Calculated properties

| formula | case | functional | remark | result |
|---|---|---|---|---|
| initially bare monoclinic HfO2(-111), then modified (O replaced by 2 F: 10.7 per nm²) | recoil ejection of HfF5 from the surface, kick along the outward normal to the group HfF5 as a whole with ligands that it shared with its neighbours, which has 2 Hf-F and 3 F-Hf bonds to the surface and whose Hf lies 1.89 Å below the highest atom, 1.31 nm² cell at 0 K, one trajectory after a recoil of 8.789 eV, the departing fragment being the kicked atoms with any ligands that hung on them, less any that have broken away | r2SCAN molecular dynamics | may be off, as the trajectory didn't conserve energy well | Δz of the departing fragment at 23.04 fs 0.55 Å; Δz of the departing fragment at 47.04 fs 1.02 Å; Δz of the departing fragment at 80.04 fs 1.53 Å; Δz of the departing fragment at 121.62 fs 2.01 Å; Δz of the departing fragment at 177.3 fs 2.51 Å; Δz of the departing fragment at 242.74 fs 3.02 Å |
| NaCl-type Al0.75Sc0.25N with hafnium substituting for 2.08% of the cations and carbon for 2.08% of the anions | fully relaxed Al35Sc12HfCN47 supercell, one special quasi-random structure | r2SCAN+rVV10 | - | average effective coordination number of Al 5.8; average bond length l_av of Al 2.060 Å; average effective coordination number of Sc 5.9; average bond length l_av of Sc 2.159 Å; average effective coordination number of Hf 5.9; average bond length l_av of Hf 2.146 Å |
| intermediate minimum on the potential energy surface for the gas-phase ligand exchange GaH(CH3)2 + AlH3 → GaH2(CH3) + AlH2(CH3) | singlet, with both the reactant and the product bonds | PW6B95-D3(BJ)//ωB97X-D3(BJ) | not checked against measurements | enthalpy at 298 K with respect to the infinitely separated reactants -103.5 kJ mol⁻¹ |
| gas-phase reaction Ta(CH3O)3(NH2)2 + NH3 → Ta(CH3O)2(NH2)3 + CH3OH | - | ωB97X-D3(BJ) | - | reaction entropy ΔS_r (298 K, 1 bar) 15.1 J/(mol K); ZPE contribution to the enthalpy of reaction 0.1 kJ mol⁻¹ |